DFT results

Calculations on a two-dimensional (2D) nanosheet of ordered NbMo0.5W0.5S4 (biaxially strained in plane by +0.5%) with DFT-PBE yield a density of states within about 0.2 eV of the Fermi level of 0.348 states/eV per atom, an energy relative to the unstrained cell of 0.756 meV/atom and a mean in-plane stress, positive in tension of 0.734 N/m.
Calculations on cubic BiNaNbO6Sr [#216] (at the lattice parameters of NaBaNbBiO6) with DFT-r2SCAN yield a density of states within about 0.2 eV of the Fermi level of 0.171 states/eV per atom.
Calculations on hexagonal AuCuSn2 [#187] with DFT (LDA) yield a density of states within about 0.2 eV of the Fermi level of 0.361 states/eV per atom.
Calculations on cubic CuNi2Sn [#216] (at 3 GPa) with DFT-r2SCAN yield a density of states within about 0.2 eV of the Fermi level of 0.519 states/eV per atom and a mean Fermi velocity of 6.568 10⁵ m/s.
Calculations on Li3Ag3Sn2 [Pmm2] (+2% biaxial strain in the (001) plane) with DFT-PBE yield a density of states within about 0.2 eV of the Fermi level of 0.266 states/eV per atom, an energy relative to the unstrained cell of 3.758 meV/atom and a mean in-plane stress, positive in tension of 1.576 GPa.
With LAK, we obtain for tetragonal LaMnSi2 [#123] a density of states within about 0.2 eV of the Fermi level of 0.659 states/eV per atom and a mean Fermi velocity of 2.804 10⁵ m/s.
Calculations on cubic MnZn3 [#221] with DFT-PBEsol (remark: not the ground state) yield a density of states within about 0.2 eV of the Fermi level of 0.547 states/eV per atom, a mean Fermi velocity of 4.827 10⁵ m/s, a spin polarisation near the Fermi level of -15.34 %, a shear modulus (Hill average) of 59.84 GPa, a Young's modulus (Hill average) of 150.4 GPa and an elastic constant C11 of 154.0 GPa.
With DFT-PBEsol, we obtain for rhombohedral Au4GaPb [#146] (at 12 GPa) a density of states within about 0.2 eV of the Fermi level of 0.298 states/eV per atom.
Calculations on orthorhombic NiSi [#59] (uniaxial strain ε = +1.5% along [010]) with DFT-r2SCAN yield a density of states within about 0.2 eV of the Fermi level of 0.254 states/eV per atom and a mean Fermi velocity of 6.047 10⁵ m/s.
With DFT-PBE, we obtain for rhombohedral C5Hf4W [#166] a density of states within about 0.2 eV of the Fermi level of 0.193 states/eV per atom.
Calculations on trigonal ReS3SeW [#156] with PBE+D3(BJ) yield a density of states within about 0.2 eV of the Fermi level of 0.414 states/eV per atom.
Calculations on hexagonal SbSe4V [#187] ((11-20) plane strained biaxially by +2%) with PBE+D3(BJ) yield a density of states within about 0.2 eV of the Fermi level of 0.394 states/eV per atom, a spin polarisation near the Fermi level of -15.31 %, a largest spin moment on one atom of 0.978 μB, an energy relative to the unstrained cell of 4.064 meV/atom and a mean in-plane stress, positive in tension of 1.450 GPa.